First-principles data

- La2YAlO6 (P3m1): DFT-PBEsol V/N 13.5 Å^3/atom
- GaAlNSb (#25): DFT-PBE theoretical density 5.084 g/cm^3, mean nearest-neighbour (NN) spacing 2.159 Å, lattice constant a 3.260 Å, cell parameter along the b axis 4.063 Å, lattice parameter c 5.732 Å, average N-site bond length (4 nearest neighbors) 2.028 Å
- GaAlAsSb (#156), +2% biaxial (0001) strain at constant perpendicular cell length: DFT-HSE06 theoretical band gap 0.90 eV
- Mn3Co2PtGe6 (#65): PET-OMat-S (machine-learned potential) ΔEf -0.18 eV per atom
- Li2VO3 (Cc), no spin: DFT-PBE theoretical band gap 0.00 eV
- PtNi3 (#12), under uniaxial strain of +1% in the [001] direction: DFT-PBE lattice constant a 8.955 Å, cell parameter along the b axis 5.148 Å, lattice parameter c 4.512 Å, theoretical density 12.56 g/cm^3, mean nearest-neighbour (NN) spacing 2.535 Å, smallest first-neighbour distance of nickel 2.526 Å
- Ta2MoN3 (P3): DFT-r2SCAN V/N 11.2 Å^3/atom
- Hg (#191), under uniaxial strain of -0.8% in the [0001] direction: DFT-r2SCAN mean strain normal to the load axis 0.196 %